Computed values

We ran PBEsol on Pd2Ni2GeSi3 [Pm] (+1.5% biaxial strain in the (001) plane) and found that its longest distance from Pd to its first shell of neighbours is 2.892 Å and its strain normal to the (001) plane is -1.792 %. We ran PET-OMat-S (machine-learned potential) on HgMgSbBr [R3m] and found that its formation energy is -0.39 eV per atom. When ReMoTe4 [P-6m2] (pressurized to 3 GPa) is calculated with PBE, the magnetic moment is 0.11 μB per atom. When anduoite (RuAs2) ((001) in-plane biaxial strain of +3%, no out-of-plane cell relaxation) is calculated with PBE, the energy relative to the unstrained cell is 36.94 meV/atom and the mean in-plane stress, positive in tension is 10.70 GPa. We ran LDA on WC-type MoN [P-6m2] (remark: without LO-TO splitting) and found that its highest zone-center phonon is 527 cm⁻¹. When AlGaInP3 [Cm] is calculated with r2SCAN, the volume is 22.1 Å³ per atom. When a sheet of ScNbN2Br2 is calculated with PBEsol, the formation energy is -1.51 eV per atom. We ran PBE+U on ordered Rb1.5K1.5AgO [P-4m2] (remark: doubtful: the gap is so narrow that the bands may be inverted) and found that its electron effective mass is 0.30 electron masses.